Computed values

According to r²SCAN+rVV10, Li3LuI6 (C2) has a distance to the next valence band of 0.00 eV.
At the DFT (r2SCAN) level, LiScSnF6 (P312) shows a distance to the next valence band of 2.74 eV.
According to r²SCAN+U+rVV10, C4H12N2O6V2 (P21/c) has a distance to the next valence band of 0.00 eV.
At the r²SCAN+rVV10 level, CsYHgSe3 (Cmcm) shows a distance to the next valence band of 0.06 eV.
According to r²SCAN+rVV10, trigonal RbCdIrCl6 (P312) has a distance to the next valence band of 0.01 eV.
At the DFT (r2SCAN) level, trigonal BaCaMgF6 (P-31c) shows a distance to the next valence band of 0.00 eV.
According to DFT (r2SCAN), monoclinic TlLu(CO3)2 (C2/c) has a distance to the next valence band of 0.00 eV.
At the DFT (r2SCAN) level, rhombohedral La2(SO4)3 (lanthanum(III) sulfate) (R-3c) shows a distance to the next valence band of 0.00 eV.
According to DFT (r2SCAN), K2ThTe3O12 (Pnma) has a distance to the next valence band of 0.00 eV.
At the r²SCAN+rVV10 level, monoclinic BaHfS3 (barium hafnium sulfide) (C2/m) shows a distance to the next valence band of 0.01 eV.
At the r²SCAN+rVV10 level, triclinic C6H3O2NCl2 (P-1) shows a distance to the next valence band of 0.26 eV.
At the DFT (r2SCAN) level, trigonal Ac(OH)S (P3m1) shows a distance to the next valence band of 0.00 eV.
According to DFT (r2SCAN), cubic Lu3Au3Sb4 (I-43d) has a distance to the next valence band of 0.00 eV.
At the DFT (r2SCAN) level, monoclinic Li3Ca2PaS6 (C2/m) shows a distance to the next valence band of 0.08 eV.
At the r²SCAN+rVV10 level, monoclinic Rb2KTlCl4 (P2/m) shows a distance to the next valence band of 0.99 eV.
At the DFT (r2SCAN) level, monoclinic Ag2Zr(BO3)2 (C2/m) shows a distance to the next valence band of 0.07 eV.
At the DFT (r2SCAN) level, monoclinic CuVO3 (Cm) shows a distance to the next valence band of 0.30 eV.
According to r²SCAN+rVV10, BaMg2BiSb (P3m1) has a distance to the next valence band of 0.00 eV.
At the r²SCAN+rVV10 level, monoclinic K3Y2BiS6 (C2/m) shows a distance to the next valence band of 0.28 eV.
At the r²SCAN+rVV10 level, monoclinic K2TlGaCl4 (P2/m) shows a distance to the next valence band of 0.08 eV.
According to DFT (r2SCAN), tetragonal RbGeF5 (P4/mmm) has a distance to the next valence band of 0.52 eV.
At the DFT (r2SCAN) level, wurtzite lithium bromide shows a distance to the next valence band of 0.00 eV.
According to DFT (r2SCAN), KBiHgF6 (P-31c) has a distance to the next valence band of 0.00 eV.
According to r²SCAN+rVV10, monoclinic KNaWS4 (P2_1/m) has a distance to the next valence band of 0.00 eV.